DFT results

When AsCuPd in P4/nmm is calculated with SOGGA11 (remark: doubtful: the cell is unstable against strain in DFT), the elastic constant C11 is 153.3 GPa, the elastic constant C12 is 124.7 GPa, the elastic constant C13 is 103.5 GPa, the elastic constant C33 is 203.6 GPa and the elastic constant C44 is -22.18 GPa.